Formula & Symmetry & Theory & Result & measured \\
\hline
LiLuGe & P-62m & DFT-r2SCAN & density 7.40 g/cm³; energy above competing phases -83 meV/atom; cohesive energy 4.02 eV/atom; states at Fermi level 0.05 per eV per atom & - \\
cubic CaPd₃B & Pm3̄m & DFT-r2SCAN & density 7.88 g/cm³; cohesive energy 4.67 eV/atom; states at Fermi level 0.777 per eV per atom & - \\
LaPd2Ga2 & P4/nmm & DFT-r2SCAN & density 8.32 g/cm³; energy above competing phases -13 meV/atom; cohesive energy 4.43 eV/atom; states at Fermi level 0.65 per eV per atom & - \\
baddeleyite TiO₂ & - & DFT-r2SCAN & density 4.57 g/cm³; energy above competing phases 41 meV/atom; cohesive energy 6.74 eV/atom & density = 4.72 g/cm³ (akaogiite); TiO2 (rutile, P42/mnm): cohesive energy = 6.6 eV per atom \\
MgZn2-type ScRu₂ & - & r2SCAN+rVV10 & density 8.55 g/cm³; energy above competing phases -20 meV/atom; cohesive energy 6.25 eV/atom; states at Fermi level 1.00 per eV per atom & - \\
trigonal Th₂N₂Se & P3̄m1 & r2SCAN+rVV10 & density 9.42 g/cm³; energy above competing phases -299 meV/atom; cohesive energy 7.24 eV/atom & density = 9.43 g/cm³ (Ce2O2S type, X-ray density, X-ray diffraction) \\
CsIr2As2 & I4/mmm & DFT-PBEsol & density 9.52 g/cm³; states at Fermi level 0.27 per eV per atom & - \\
monoclinic Na₅H(OH)₄ & Cc & DFT-PBEsol & density 2.10 g/cm³ & - \\
cubic La₃InI₃ & Pm3̄m & r2SCAN+rVV10 & density 5.62 g/cm³; energy above competing phases 7 meV/atom; cohesive energy 4.09 eV/atom; states at Fermi level 0.26 per eV per atom & - \\
tetragonal ThPtAu & I4/mmm & DFT-r2SCAN & density 15.51 g/cm³; cohesive energy 6.05 eV/atom; states at Fermi level 0.45 per eV per atom & - \\
Nb3TeBr7 & P3m1 & r2SCAN+rVV10 & density 5.34 g/cm³; energy above competing phases 6 meV/atom; cohesive energy 4.09 eV/atom & - \\
hexagonal ScRh₆P₄ & P6̄m2 & DFT-r2SCAN & density 8.58 g/cm³; energy above competing phases 54 meV/atom; cohesive energy 5.51 eV/atom; states at Fermi level 0.41 per eV per atom & - \\
Pd2PbBi & P-6m2 & DFT-r2SCAN & density 11.72 g/cm³; energy above competing phases 3 meV/atom; cohesive energy 3.62 eV/atom; states at Fermi level 0.49 per eV per atom & - \\
ScPd3Au & Cmmm & DFT-PBEsol & density 11.92 g/cm³; states at Fermi level 0.31 per eV per atom & - \\
Th2PtGe2 & P-4m2 & DFT-r2SCAN & density 10.43 g/cm³; cohesive energy 6.02 eV/atom; states at Fermi level 0.314 per eV per atom & - \\
tetragonal Tl₂HgSnTe₄ & I4̄2m & r2SCAN+rVV10 & density 7.85 g/cm³; energy above competing phases -15 meV/atom; cohesive energy 2.63 eV/atom & - \\